Computed values

Al10RuTi5 [No. 99] by MACE-MPA-0 (machine-learned potential) → elastic constant C44 99.98 GPa, Poisson's ratio (Hill average) 0.269